crystal  case  functional  remark  log₁₀(k_TST/s⁻¹) per bond (80 °C, [etchant] = 1 M)
scission of the In-O linkage in In(OH)₂(H₂O)-OSn(OH)₃, a cluster model for an oxide containing In, Ga, Zn or Sn such as IGZO or ITO, by HF in water  with 3 extra explicit water molecules and 1 M etchant, route where the new group first attaches to the metal  ωB97M-V/SMD//B3LYP-D4  this method missed its lab check; the change with temperature is unreliable; the metal has fewer neighbors than in many solids, so may react far more easily than its film; the metal may hold too few waters; ωB97M-V's barriers on metals are below measured ones; forms with a further bridge, which can be much lower, were left out  5.7